Q: What does rev-vdW-DF2 give for a two-dimensional crystal of BN in P-6m2 (2L)?
A: The hole effective mass mh* harmonically averaged over directions is 1.316 m_0.